Formula & System & Theory & Remark & Result \\
\hline
unsupported (011) nanosheet comprising 8 cationic layers of orthorhombic Pca21-Hf$_{0.5}$Zr$_{0.5}$O$_{2}$ & polar axis c, Hf and Zr in alternate planes, with 2 × (F⁻ added on the positive face and O replaced by F on the negative face) per 37 Å² cell, faces named by its polarization as cut & r²SCAN+rVV10 & not checked against measurements; the film left that phase as it relaxed, and what it became depends on the search & relaxation of the metal-layer spacing d_7,8 compared with the bulk crystal (first layer on the positive side of the polarization) -14.5 % \\
unsupported (110) nanosheet comprising 8 cationic layers of orthorhombic Pca21-ZrO$_{2}$ & c-axis polarization, NH-for-O substitution on both sides of the slab (3 per side, cell area 37 Å²) & r²SCAN+rVV10 & not checked against measurements; sensitive to the arrangement of H & percentage change from bulk in the separation of cation layers 7 and 8 (labelled from the surface whose vacuum level is higher) -2.8 % \\